DFT results

Task: estimate the LAK on r²SCAN geometries result for an O atom (bonded to 4 Zn; 3.51 Å from the defect) at interstitial H (charge +1; as a hydroxyl; nearest metals Zn at 2.5 Å, Zn at 2.5 Å, Zn at 2.5 Å, Zn at 2.6 Å and Zn at 2.7 Å) in amorphous In-Zn mixed oxide with a molar In-to-Zn ratio of 1:5 (remark: such values missed their lab check; a learned potential made the glass).
Answer: nuclear quadrupole coupling constant C_Q of ¹⁷O -2.30 MHz

Task: estimate the HSE06 on r²SCAN geometries result for an O atom (bonded to 2 In and 1 Ga at 1.86 to 2.11 Å) in amorphous InGaZnO4 (defect-free, melt-quenched sample 6) (remark: such values missed their lab check; a learned potential made the glass).
Answer: nuclear quadrupole coupling constant C_Q of ¹⁷O 6.14 MHz

Task: estimate the HSE06 on r²SCAN geometries result for an O atom (bonded to 2 In and 2 Zn; 2.85 Å from the defect) at interstitial H (charge -1; as H on metal; nearest metals Zn at 1.6 Å, Zn at 1.9 Å, In at 2.9 Å, Zn at 3.0 Å and Zn at 3.0 Å) in amorphous In-Zn mixed oxide with a molar In-to-Zn ratio of 1:3 (remark: such values missed their lab check; a learned potential made the glass; usually not the lowest form at this charge; the sign means little, as η is near 1).
Answer: nuclear quadrupole coupling constant C_Q of ¹⁷O -1.96 MHz

Task: estimate the r2SCAN meta-GGA result for an O atom (bonded to 2 In, 1 Ga and 1 Zn; 3.48 Å from the defect) at an O vacancy (charge 0; the missing O was bonded to 2 In, 1 Ga and 1 Zn; nearest metals Ga at 1.6 Å, In at 1.8 Å, Zn at 2.3 Å, In at 2.7 Å and In at 3.5 Å) in amorphous oxide with a metal composition of In:Ga:Zn = 5:1:6 (remark: such values missed their lab check; a learned potential made the glass).
Answer: nuclear quadrupole coupling constant C_Q of ¹⁷O 2.55 MHz and EFG asymmetry parameter η 0.73

Task: estimate the HSE06 on r²SCAN geometries result for an O atom (bonded to 2 In and 2 Zn; 2.80 Å from the defect) at interstitial H (charge +1; as a hydroxyl; nearest metals Zn at 2.2 Å, Zn at 2.3 Å, In at 2.4 Å, Zn at 2.8 Å and In at 2.9 Å) in amorphous In-Zn mixed oxide with a molar In-to-Zn ratio of 1:1 (remark: such values missed their lab check; a learned potential made the glass).
Answer: nuclear quadrupole coupling constant C_Q of ¹⁷O 3.62 MHz

Task: estimate the HSE06 on r²SCAN geometries result for an O atom (bonded to 3 Ga at 1.86 to 2.09 Å) in amorphous Ga2O3 (defect-free, melt-quenched sample 1) (remark: such values missed their lab check; a learned potential made the glass; the sign means little, as η is near 1).
Answer: nuclear quadrupole coupling constant C_Q of ¹⁷O -4.97 MHz

Task: estimate the r2SCAN meta-GGA result for an O atom (bonded to 4 In at 2.16 to 2.28 Å) in amorphous oxide with a metal composition of In:Ga:Zn = 4:1:1 (defect-free, melt-quenched sample 2) (remark: such values missed their lab check; a learned potential made the glass).
Answer: nuclear quadrupole coupling constant C_Q of ¹⁷O 2.68 MHz and EFG asymmetry parameter η 0.71

Q: What does LAK on r²SCAN geometries give for an O atom (bonded to 1 In, 1 Ga and 2 Zn; 3.45 Å from the defect) at interstitial H (charge -1; as a hydroxyl; nearest metals Zn at 2.4 Å, Zn at 2.4 Å, Zn at 2.6 Å, In at 2.6 Å and In at 2.7 Å) in amorphous oxide with a metal composition of In:Ga:Zn = 3:1:2 (remark: such values missed their lab check; a learned potential made the glass; it may ionize in a larger cell; metals trap two of the electrons, and in HSE06 such forms are almost never as stable as charge +1)?
A: The nuclear quadrupole coupling constant C_Q of ¹⁷O is 2.00 MHz.

Task: estimate the LAK on r²SCAN geometries result for an O atom (bonded to 1 In, 1 Ga and 1 Zn at 1.87 to 2.04 Å) in amorphous oxide with a metal composition of In:Ga:Zn = 4:2:3 (defect-free, melt-quenched sample 6) (remark: such values missed their lab check; a learned potential made the glass).
Answer: nuclear quadrupole coupling constant C_Q of ¹⁷O 4.71 MHz

Q: What does r2SCAN meta-GGA give for an O atom (bonded to 2 Ga and 2 Zn; 3.03 Å from the defect) at an O vacancy (charge 0; the missing O was bonded to 3 Ga; nearest metals Ga at 1.6 Å, Ga at 1.6 Å, Ga at 2.4 Å, Ga at 3.2 Å and Zn at 3.4 Å) in amorphous oxide with a metal composition of In:Ga:Zn = 1:2:1 (remark: such values missed their lab check; a learned potential made the glass)?
A: The nuclear quadrupole coupling constant C_Q of ¹⁷O is 2.87 MHz and the EFG asymmetry parameter η is 0.24.

Task: estimate the HSE06 on r²SCAN geometries result for an O atom (bonded to 2 In and 1 Ga; 2.86 Å from the defect) at an O vacancy holding one H (charge +1; as H on metal; the missing O was bonded to 3 In and 1 Ga; nearest metals Ga at 1.7 Å, In at 2.3 Å, In at 2.6 Å, In at 2.7 Å and In at 3.3 Å) in amorphous oxide with a metal composition of In:Ga:Zn = 3:1:1 (remark: such values missed their lab check; a learned potential made the glass).
Answer: nuclear quadrupole coupling constant C_Q of ¹⁷O 6.95 MHz

Q: What does HSE06 on r²SCAN geometries give for an O atom (bonded to 3 Ga; 3.01 Å from the defect) at an O vacancy (charge +2; the missing O was bonded to 1 Ga and 2 Zn; nearest metals Zn at 2.4 Å, Zn at 2.6 Å, Ga at 2.8 Å, Ga at 3.4 Å and Ga at 3.4 Å) in amorphous oxide with a metal composition of In:Ga:Zn = 1:3:2 (remark: such values missed their lab check; a learned potential made the glass)?
A: The nuclear quadrupole coupling constant C_Q of ¹⁷O is 6.47 MHz.

Q: What does HSE06 on r²SCAN geometries give for an O atom (bonded to 3 In; 3.49 Å from the defect) at interstitial H (charge +1; as a hydroxyl; nearest metals In at 2.4 Å, Zn at 2.5 Å, In at 2.6 Å, Zn at 2.9 Å and In at 3.2 Å) in amorphous In-Zn mixed oxide with a molar In-to-Zn ratio of 5:1 (remark: such values missed their lab check; a learned potential made the glass)?
A: The nuclear quadrupole coupling constant C_Q of ¹⁷O is 4.77 MHz.

Q: What does LAK on r²SCAN geometries give for an O atom (bonded to 2 Ga and 2 Zn at 1.83 to 2.13 Å) in amorphous Ga-Zn mixed oxide with a molar Ga-to-Zn ratio of 1:2 (defect-free, melt-quenched sample 1) (remark: such values missed their lab check; a learned potential made the glass)?
A: The nuclear quadrupole coupling constant C_Q of ¹⁷O is -2.48 MHz.

Q: What does HSE06 on r²SCAN geometries give for an O atom (bonded to 3 Ga; 2.78 Å from the defect) (the higher in coupling of 2 such) at an O vacancy holding one H (charge +1; as H on metal; the missing O was bonded to 2 Ga and 1 Zn; nearest metals Ga at 1.9 Å, Ga at 2.0 Å, Ga at 3.2 Å, Ga at 3.3 Å and Zn at 3.5 Å) in amorphous Ga-Zn mixed oxide with a molar Ga-to-Zn ratio of 5:1 (remark: such values missed their lab check; a learned potential made the glass; the sign means little, as η is near 1)?
A: The nuclear quadrupole coupling constant C_Q of ¹⁷O is -4.69 MHz.

Q: What does LAK on r²SCAN geometries give for an O atom (bonded to 4 In; 2.84 Å from the defect) at interstitial H (charge -1; as a hydroxyl; nearest metals In at 2.6 Å, In at 2.7 Å, In at 2.8 Å, In at 2.8 Å and In at 3.1 Å) in amorphous In2O3 (remark: such values missed their lab check; a learned potential made the glass; it may ionize in a larger cell; metals trap two of the electrons, and in HSE06 such forms are almost never as stable as charge +1; includes a lasting rearrangement of the glass; the sign means little, as η is near 1)?
A: The nuclear quadrupole coupling constant C_Q of ¹⁷O is 1.96 MHz.

Task: estimate the r2SCAN meta-GGA result for an O atom (neighbours Ga at 1.86 Å (which has 4 O), Ga at 1.89 Å (4 O), Zn at 1.96 Å (4 O); 3.16 Å from the defect) at an O vacancy (charge +2; the missing O was bonded to 2 Ga and 1 Zn; nearest metals Zn at 2.7 Å, Ga at 2.7 Å, Ga at 3.1 Å, Zn at 3.7 Å and Ga at 3.8 Å) in amorphous Ga-Zn mixed oxide with a molar Ga-to-Zn ratio of 1:1 (remark: such values missed their lab check; a learned potential made the glass; the sign means little, as η is near 1).
Answer: nuclear quadrupole coupling constant C_Q of ¹⁷O 6.28 MHz and EFG asymmetry parameter η 0.90

Q: What does r2SCAN meta-GGA give for an O atom (bonded to 4 In; to 3 In without the defect; 3.96 Å from the defect) at an O vacancy (charge +2; the missing O was bonded to 2 In and 1 Zn; nearest metals Zn at 2.2 Å, In at 2.3 Å, In at 2.7 Å, Zn at 3.2 Å and In at 3.3 Å) in amorphous oxide with a metal composition of In:Ga:Zn = 5:1:3 (remark: such values missed their lab check; a learned potential made the glass)?
A: The nuclear quadrupole coupling constant C_Q of ¹⁷O is 1.90 MHz and the EFG asymmetry parameter η is 0.76.

Task: estimate the LAK on r²SCAN geometries result for an O atom (bonded to 2 In and 1 Ga at 1.80 to 2.16 Å) in amorphous In-Ga oxide (In:Ga = 1:1) (defect-free, quenched sample 4) (remark: such values missed their lab check; a learned potential made the glass).
Answer: nuclear quadrupole coupling constant C_Q of ¹⁷O 4.15 MHz

Task: estimate the LAK on r²SCAN geometries result for an O atom (bonded to 1 Ga and 3 Zn at 1.77 to 2.33 Å) in amorphous Ga-Zn oxide (Ga:Zn = 1:5) (defect-free, quenched sample 2) (remark: such values missed their lab check; a learned potential made the glass).
Answer: nuclear quadrupole coupling constant C_Q of ¹⁷O -3.32 MHz

Q: What does r²SCAN with semicore states give for an O atom (bonded to 2 In and 1 Ga at 1.80 to 2.20 Å) in amorphous oxide with a metal composition of In:Ga:Zn = 2:1:1 (defect-free, melt-quenched sample 2) (remark: such values missed their lab check; a learned potential made the glass)?
A: The nuclear quadrupole coupling constant C_Q of ¹⁷O is 4.75 MHz.

Task: estimate the r2SCAN meta-GGA result for an O atom (bonded to 3 In and 1 Zn; to 2 In and 1 Zn without the defect; 2.76 Å from the defect) at an O vacancy holding one H (charge +1; as H on metal; the missing O was bonded to 2 In and 2 Zn; nearest metals Zn at 2.0 Å, Zn at 2.1 Å, In at 2.1 Å, In at 2.4 Å and Zn at 3.4 Å) in amorphous In-Zn mixed oxide with a molar In-to-Zn ratio of 1:2 (remark: such values missed their lab check; a learned potential made the glass).
Answer: nuclear quadrupole coupling constant C_Q of ¹⁷O 3.51 MHz and EFG asymmetry parameter η 0.77

Task: estimate the HSE06 on r²SCAN geometries result for an O atom (bonded to 1 In and 2 Ga at 1.84 to 2.24 Å) in amorphous oxide with a metal composition of In:Ga:Zn = 2:2:1 (defect-free, melt-quenched sample 8) (remark: such values missed their lab check; a learned potential made the glass).
Answer: nuclear quadrupole coupling constant C_Q of ¹⁷O -4.88 MHz

Task: estimate the HSE06 on r²SCAN geometries result for an O atom (bonded to 2 In and 2 Ga at 1.88 to 2.24 Å) in amorphous oxide with a metal composition of In:Ga:Zn = 3:2:1 (defect-free, melt-quenched sample 2) (remark: such values missed their lab check; a learned potential made the glass; the sign means little, as η is near 1).
Answer: nuclear quadrupole coupling constant C_Q of ¹⁷O 3.09 MHz